GGA-PBE gives Ta₃IrO₈ [P2/m] an average distance from the Ir site to its 6 nearest neighbors of 2.058 Å.

GGA-PBEsol predicts that LaSc₂LuO₆ [R3] has a ρ of 6.469 g/cm3, a mean nearest-neighbor separation of 2.100 Å, a cell parameter a of 5.594 Å and a c of 14.20 Å.